At the DFT (PBEsol) level, La₃Co₂Sn₇ [Cmmm, orthorhombic] shows a mass density of 7.93 g/cm^3, a ΔE vs. competing phases of -29 meV atom⁻¹ and a total density of states (TDOS) at EF of 0.66 per eV per atom. According to DFT (r2SCAN), Lu7Y8WO20(O2)6 [P1] has a mass density of 7.31 g/cm^3, a ΔE vs. competing phases of 111 meV atom⁻¹ and a cohesive energy of the solid of 6.52 eV/atom. At the hybrid DFT (HSE06) level, CuGeAsTe [R3m] shows a mass density of 5.71 g/cm^3 and a ΔE vs. competing phases of 57 meV atom⁻¹. According to DFT (r2SCAN), Mo₉Ni₇P₆ [P-1, triclinic] has a mass density of 8.78 g/cm^3, a ΔE vs. competing phases of 19 meV atom⁻¹, a cohesive energy of the solid of 5.17 eV/atom and a total density of states (TDOS) at EF of 0.65 per eV per atom. According to r2SCAN+rVV10, Na₂Cu(C₃H₂O₃N₃)₄·6H₂O [P-1, triclinic] has a mass density of 2.10 g/cm^3, a ΔE vs. competing phases of 37 meV atom⁻¹ and a cohesive energy of the solid of 4.76 eV/atom. At the r2SCAN+U level, BaNd₂CoO₅ [Immm, orthorhombic] shows a mass density of 6.94 g/cm^3 and a ΔE vs. competing phases of -28 meV atom⁻¹. At the r2SCAN+rVV10 level, Rb3BP2 [C2/c] shows a mass density of 2.87 g/cm^3, a ΔE vs. competing phases of -118 meV atom⁻¹ and a cohesive energy of the solid of 3.19 eV/atom. According to DFT (r2SCAN), AgHgSe [C2/m, monoclinic] has a mass density of 8.30 g/cm^3, a ΔE vs. competing phases of 17 meV atom⁻¹ and a cohesive energy of the solid of 2.11 eV/atom. At the DFT (r2SCAN) level, hexagonal dicobalt germanide [P6₃/mmc, hexagonal] (spin polarization neglected) shows a mass density of 9.45 g/cm^3, a cohesive energy of the solid of 4.32 eV/atom and a total density of states (TDOS) at EF of 0.867 per eV per atom. As measured, Co2Ge (hexagonal, P63/mmc) has a density of 8.91 g/cm³ (theoretical). At the DFT (r2SCAN) level, Ag₁₈NiN₆Se₅O₁₈ [P3, trigonal] shows a mass density of 6.57 g/cm^3, a ΔE vs. competing phases of 380 meV atom⁻¹ and a cohesive energy of the solid of 3.15 eV/atom. According to DFT (PBEsol), V₇In [I4/mmm, tetragonal] has a mass density of 7.04 g/cm^3, a ΔE vs. competing phases of 59 meV atom⁻¹ and a total density of states (TDOS) at EF of 1.50 per eV per atom. At the DFT (r2SCAN) level, CuGa2AsSe2 [I-4m2] shows a mass density of 5.45 g/cm^3, a ΔE vs. competing phases of 12 meV atom⁻¹ and a cohesive energy of the solid of 3.44 eV/atom.